Task: estimate the r2SCAN meta-GGA result for the orthorhombic RbLiCuAlSnS₅ (110) surface [P222₁, #17] (remark: perhaps lowered by a distortion).
Answer: surface energy per unit area 0.55 J m⁻²